DFT-LDA gives Al₂InGa₅As₈ (aluminum indium gallium arsenide) (Cm) a CBM effective mass of 0.04 m₀.
GLLB-SC predicts that Bi2Sb2SeSTe4 (Cm) has a CBM effective mass of 0.17 m₀.
DFT (PBEsol) gives Rb2KAsCl6 (Fm-3m) a CBM effective mass of 0.62 m₀.
DFT-LDA gives CdHgZnS3 (P3m1) (remark: doubtful: the gap is so narrow that the bands may be inverted) a CBM effective mass of 0.04 m₀.
DFT (PBE) gives GaSc₂AlN₄ (gallium scandium aluminum nitride) (Pm) a CBM effective mass of 0.34 m₀.
r2SCAN+D3(BJ) gives MgCd₂Cl₆ (magnesium cadmium chloride) (P-31m) a CBM effective mass of 0.41 m₀.
DFT (PBE) predicts that ordered Hf₀.₅Zr₀.₅O₂ (P2₁) has a CBM effective mass of 1.51 m₀.
r2SCAN meta-GGA gives a 2D sheet of germanium(II) selenide (GeSe) a CBM effective mass of 0.18 m₀.
revPBE+D3(BJ) gives a 2D sheet of MgPb₃I₈ (magnesium lead iodide) (P2/m) (1-layer slab) a CBM effective mass of 0.32 m₀.
SCAN predicts that BaSrHf₂O₆ (barium strontium hafnium oxide) (P4/mmm) has a CBM effective mass of 0.48 m₀.
GLLB-SC predicts that Cd₅SSe₂Te₂ (Cm) has a CBM effective mass of 0.09 m₀.
r2SCAN meta-GGA predicts that Na₅LiC₆ (sodium lithium carbide) (Imm2) has a CBM effective mass of 0.79 m₀.
PBE+D3(BJ) predicts that ordered Sb₂Se₀.₂₅S₂.₇₅ (Pm) has a CBM effective mass of 0.48 m₀.
optB88-vdW predicts that a 2D sheet of WMoS₂Se₂ (Cm) (1-layer slab) has a CBM effective mass of 0.44 m₀.
LAK gives Pb₄SSe₂Te (Pmmm) (remark: doubtful) a CBM effective mass of 0.18 m₀.
r2SCAN+D4 gives a 2D sheet of rhombohedral dibismuth tritelluride (1-layer slab) a CBM effective mass of 0.11 m₀.